| crystal | space group | case | theory | remark | mean electron effective mass [m_e] |
|---|---|---|---|---|---|
| ordered Sn0.25Ge0.125Si0.625 | Cmm2 | - | PBEsol | doubtful: the gap is so narrow that the bands may be inverted | 0.36 |
| RbAg3O2 | P-3m1 | - | LDA | - | 1.68 |
| Ca2OF2 | Cmmm | under 4.5 GPa pressure | PBEsol | - | 0.65 |
| Sc3InAl2N6 | Cm | +1.5% biaxial strain in the (001) plane, other dimensions held | LDA | - | 0.49 |
| LiMnPO4 | Pnma | - | PBE | doubtful | 5.10 |
| orthorhombic magnesium germanium nitride | Pna2_1 | -1.5% (001) biaxial strain | PBE | - | 0.25 |
| BiNbO4 (bismuth niobate) | Cmmm | - | PBEsol | - | 0.52 |
| Ga8P7Sb | Cm | +3% uniaxial strain along [010] | GLLB-SC | - | 0.17 |
| Rb2LiBiCl6 | P4/mmm | - | r2SCAN | - | 0.23 |
| KScHf2O6 | Amm2 | under 10 GPa pressure | PBE | doubtful | 2.74 |
| Cd4SSe2Te | Pmm2 | - | PW91 | - | 0.06 |
| MoSSe | P-6m2 | +4.5% shear deformation between [11-20] and [1-100] | GFN1-xTB (tight binding) | - | 0.82 |
| Ga4Te2SeS | P3m1 | - | PBE+D3(BJ) | - | 0.14 |
| Ca5ZnO6 | P-6m2 | +3% (0001) biaxial strain | r2SCAN | - | 0.47 |
| Cu2ZnHfSe4 | I-4 | -2% strain applied along the [001] axis | PBEsol | - | 0.54 |
| Sc2GeSiO7 | Cm | - | PBE | - | 2.38 |